GeSe2Sn [#166], (11-20) biaxial strain, ε = -1.5%
functional: GGA-PBE
out-of-plane strain normal to (11-20): 0.967 %

CuPt [#123], 12 GPa
functional: r²SCAN
density of states within about 0.2 eV of the Fermi energy: 0.767 states/eV per atom
mean Fermi speed: 4.497 10⁵ m/s